DFT results

When SnSe (P21/m) is calculated with rev-vdW-DF2, the median energy of the optical transitions is 1.983 eV.